Simulation summary

At the r²SCAN level, tetragonal ordered Sr<sub>0.2</sub>Ca<sub>0.8</sub>O (I4/m, No. 87) shows a bulk modulus of 111 GPa. At the r²SCAN level, trigonal Mn<sub>7</sub>Ca<sub>6</sub>NaTe<sub>14</sub> (P-3, No. 147) shows a density of 5.09 g/cm³, an energy above competing phases of 96 meV/atom, a cohesive energy of 3.52 eV/atom and a states at Fermi level of 0.20 per eV per atom. At the r2SCAN+rVV10 level, rhombohedral Be<sub>3</sub>Zn<sub>10</sub>Te<sub>13</sub> (R3, No. 146) shows an energy of formation of -0.51 eV per atom. According to r²SCAN, trigonal LuEr<sub>2</sub>C<sub>2</sub> (P-3m1, No. 164) has a density of 9.30 g/cm³, an energy above competing phases of 63 meV/atom and a states at Fermi level of 0.51 per eV per atom. According to r²SCAN, the (1 0 0) surface of orthorhombic tungsten disilicide (WSi<sub>2</sub>) (Pnma, No. 62) has a surface energy of 2.54 J/m². According to r²SCAN, monoclinic WNbSrTe<sub>5</sub> (P2<sub>1</sub>/m, No. 11) has an energy of formation of -0.68 eV per atom. At the r²SCAN level, SrSc2SiO6 (P-1) shows a theoretical least direct gap of 5.00 eV. At the r²SCAN level, trigonal NiCo<sub>5</sub> (P-3m1, No. 164) shows a net moment of 1.71 μB per atom. According to r2SCAN+rVV10, rhombohedral CuLuTe<sub>2</sub> (R-3m, No. 166) has a theoretical gap's slope with the logarithm of the volume of 2.17 eV, a gap's slope with pressure of -34.9 meV per GPa and a theoretical least direct gap's slope with the logarithm of the volume of 0.42 eV. At the r²SCAN level, Ti5Co2Pd13 (P4/mmm) shows a shear modulus of 95 GPa and a Young's modulus of 244 GPa. At the HSE06 level, monoclinic Fe<sub>3</sub>Tl<sub>2</sub>CsO<sub>6</sub> (P2<sub>1</sub>, No. 4) shows a theoretical least direct gap of 3.32 eV. According to r²SCAN, tetragonal V<sub>5</sub>Ba<sub>2</sub>SbAs<sub>4</sub> (I4/m, No. 87) has a volume of 24.4 Å³ per atom. At the r2SCAN+U level, monoclinic NbNi<sub>2</sub>O<sub>5</sub> (Cc, No. 9) shows a theoretical least direct gap of 0.31 eV. According to r2SCAN+rVV10, tetragonal IrTh<sub>3</sub>O<sub>4</sub>H<sub>5</sub> (P4/mmm, No. 123) has a volume of 11.2 Å³ per atom. At the r2SCAN+DMFT at 600 K with a fixed double counting level, monoclinic niobium ditelluride shows a magnetic ions' share of the states at the poorer edge of the gap by DMFT, taken as 0 if there is no gap or a wide band sets it of 0.00 %. At the r²SCAN level, NaSrBiSe3 (C2/m) shows a bulk modulus of 40 GPa. According to r²SCAN, the (110) surface of Li3PO4 (P-43n) (remark: may be polar) has a surface energy of 1.25 J/m². According to r2SCAN+U, CuTaO3 (R-3c) has a net moment of 0.00 μB per atom. According to r²SCAN, BaSrIn2Se5 (Pca2_1) has a density of 5.06 g/cm³, an energy above competing phases of 38 meV/atom and a cohesive energy of 3.84 eV/atom. According to r²SCAN, monoclinic Fe<sub>2</sub>AcGe<sub>2</sub> (C2/m, No. 12) has an energy of formation of -0.38 eV per atom. At the r2SCAN+rVV10 level, monoclinic RuTiTeO<sub>7</sub> (P2<sub>1</sub>/c, No. 14) shows a largest atomic moment of 0.89 μB, a magnetisation of 0.00 T and a lead of parallel spins over the best other order of -176 meV per magnetic atom. According to r2SCAN+U, tetragonal CrFeBa<sub>2</sub>O<sub>5</sub> (P4/nmm, No. 129) (remark: the magnetic order is undecided) has a largest atomic moment of 3.74 μB, a magnetisation of 0.18 T, a size of the spin polarisation at Fermi level of 100 % and a lead of parallel spins over the best other order of -81 meV per magnetic atom. At the r²SCAN level, Be4SiN4 (Pmm2) shows a density of 3.00 g/cm³, an energy above competing phases of 60 meV/atom and a cohesive energy of 5.57 eV/atom. At the r2SCAN+rVV10 level, monoclinic Fe<sub>3</sub>CrAs<sub>3</sub> (P2<sub>1</sub>/m, No. 11) shows a volume of 14.9 Å³ per atom. According to r²SCAN, tetragonal Ru<sub>4</sub>FeMnTi<sub>2</sub> (P4/mmm, No. 123) has a shear modulus of 109 GPa and a Young's modulus of 281 GPa. At the r²SCAN level, a H interstitial defect in L12 Pt<sub>3</sub>Zr shows a binding energy of one added H atom of -1.35 eV, a volume that one added H atom takes up of 4.2 Å³ and a change of the cell's net moment with one H atom added of 0.00 μB. According to r²SCAN, Cr3AlC (Pm-3m) has a density of 5.28 g/cm³, an energy above competing phases of 86 meV/atom, a cohesive energy of 4.36 eV/atom and a states at Fermi level of 0.39 per eV per atom. At the r2SCAN+rVV10 level, trigonal Mg<sub>9</sub>FeO<sub>12</sub>H<sub>2</sub> (P3m1, No. 156) shows a volume of 9.2 Å³ per atom. At the r²SCAN level, orthorhombic InFeMg<sub>3</sub>N<sub>4</sub> (C222<sub>1</sub>, No. 20) shows a density of 4.30 g/cm³, an energy above competing phases of 185 meV/atom and a cohesive energy of 3.88 eV/atom. At the r²SCAN level, tetragonal ZnPa<sub>2</sub>C<sub>2</sub> (I4/mmm, No. 139) shows a net moment of 0.00 μB per atom. At the r²SCAN level, orthorhombic Sn<sub>2</sub>Mn<sub>3</sub>Tc<sub>3</sub> (Amm2, No. 38) (remark: the magnetic order is undecided) shows a net moment of 0.00 μB per atom. At the r2SCAN+rVV10 level, monoclinic AlIrFe (C2/m, No. 12) shows a net moment of 0.99 μB per atom.